Calculated properties

Q: What does DFT (r2SCAN) give for Pd diffusion in bulk hcp Ru (remark: this method missed its lab check)?
A: The energy difference between substitutional Pd and the most stable state of Pd there is 0.00 eV and the substitutional palladium–ruthenium vacancy pair energy relative to the most stable palladium state there is 2.60 eV.

Task: estimate the PBEsol ΔSCF on r²SCAN geometries result for Cu on Ga's site next to Te on As's site in zinc-blende GaAs (F-43m) (charge -1, atom: As with 1 Cu at 2.34 Å and 3 Ga at 2.42 Å, 2.3 Å from the defect) (remark: such values missed their lab check; one k-point can split like atoms by about 0.3 eV).
Answer: As 3d binding energy shift with respect to the pristine bulk -0.62 eV

Q: What does r²SCAN+rVV10 give for hexafluoroacetylacetone (enol) adsorbed on bare wurtzite ZnO(10-10) (coverage 0.75 per nm², intact) (remark: at best metastable, as a reacted form is lower in r2SCAN+rVV10)?
A: The minimum C-Zn distance between adsorbate C and surface Zn is 2.11 Å, the minimum O-Zn distance between adsorbate O and surface Zn is 1.99 Å, the minimum C-O distance between adsorbate C and surface O is 1.48 Å, the shortest hydrogen bond (O-H···O), adsorbate H to acceptor is 1.50 Å, the largest change in C–C bond distance upon adsorption is 0.171 Å and the largest change in d(C–O) from the free to the adsorbed molecule is 0.052 Å.

Task: estimate the RPBE result for a carbon–carbon defect pair (C_B–C_N) in hexagonal boron nitride (at the measured lattice, charge 0, C2v symmetry, local vibrational mode: the only one, shared by the defect's C and C) (remark: may lie within the host's longitudinal optical band).
Answer: harmonic frequency 1582 1/cm

Q: What does HISS give for an O vacancy with added 2 H near the interface of amorphous Al2O3 on SnO(001) (2.7 Å into the SnO from interface 1) (remark: one site in one model; not checked against measurements)?
A: The binding energy against dissociation into 2 free H atoms (positive = bound), with charge 0 conserved is 4.27 eV.

Task: estimate the rev-vdW-DF2 result for the band of the symmetric C-H stretch of CH3 bonded to Ga (one mode per cell) at the reacting site after the step O-GaMe2* + H2O → O-GaMe(OH)* + CH4 (earlier: GaMe3 binds at O-H and loses Me as CH4) on OH-terminated amorphous InGaZnO4 (6.9 OH nm⁻²) (1.2 nm² cell) (remark: one small patch, and a learned potential made the glass; the product may have lower forms).
Answer: average length of the stretching bonds 1.099 Å

Q: What does RPBE//r²SCAN+rVV10 give for the etch step (*Ge)3Ge(OCH3) + H2O(g) → (*Ge)2Ge(OCH3)(OH) + *GeH (H2O breaking the Ge-Ge back bond) on Ge(111) surface with each topmost Ge atom bonded to one H atom (1.25 nm² cell) (remark: r2SCAN+rVV10 missed its lab check on barriers)?
A: The ΔE‡ relative to the adsorbed reactants is 2.36 eV, the saddle-point energy relative to the separated-reactant asymptote is 2.28 eV and the reverse barrier height is 1.00 eV.

Q: What does PBE0-D3(BJ)/SMD//B3LYP-D4 give for the wet-etch step cleaving the Ge-H bond of Ge(GeH3)3-H (Ge cluster model) with HF2⁻ and NH4⁺ in water (3 further explicit waters, etchant at 1 mol/L, its parts already together, direct path with no adduct) (remark: this method missed its lab check; the change with temperature is unreliable; ωB97M-V's barriers for Ge and SiGe are far above those from measured etch rates)?
A: The log10 of the pseudo-first-order Eyring rate constant per bond in s⁻¹ at 80 °C and 1 mol/L preassociated etchant is -8.2.

Task: estimate the HSE06 ΔSCF on r²SCAN geometries result for a magnesium–titanium defect pair (Mg_Si–Ti_Si) in beta-silicon nitride (charge -2, atom: N with 1 Si at 1.66 Å, 1 Ti at 1.77 Å and 1 Mg at 1.95 Å, 1.8 Å from the defect) (remark: such values missed their lab check).
Answer: N 1s XPS chemical shift vs. the equivalent site in the defect-free crystal -2.69 eV and N 1s BE shift referenced to the mean over N sites in the pristine host -2.59 eV

Task: estimate the r²SCAN+rVV10 result for initially bare rutile SnO2(110), after replacing 1.6 O per nm² by 2 Br each (1.29 nm² cell) (remark: sensitive to the slab's thickness).
Answer: broken back-bond count per simulation cell 0

Q: What does hybrid DFT (HSE06) give for an aluminum–zirconium defect pair (Al_Si–Zr_Si) in α-quartz silica (P3_221) (charge 0, spin 1/2, about C1 symmetry, nucleus: Al with 4 O at 1.69 to 1.80 Å, part of the defect, 1.8 Å from the atom with the most spin) (remark: HSE06, which gave the structure, may spread the hole too far; the isotropic part lacks core polarization)?
A: The isotropic component of the aluminum-27 hyperfine interaction is -27.8 MHz and the b(²⁷Al) = (A∥ − A_iso)/2 is 0.77 MHz.

Task: estimate the B3LYP-D4/C-PCM result for TS2 of Si-O bond cleavage in the SiO2 model cluster Si(OH)2F-OSi(OH)3 under aqueous acid hydrolysis with H3O⁺ (1 further explicit water, etchant at 1 mol/L, associative path; at this point: H transfer).
Answer: interatomic distance r(Si-O) for the bond to the departing group 1.808 Å and imaginary frequency magnitude 461 1/cm